GeP2S6 in R3 by HSE06, with r2SCAN's spin-orbit correction => theoretical band-gap energy (Eg) in the PV cell 1.79 eV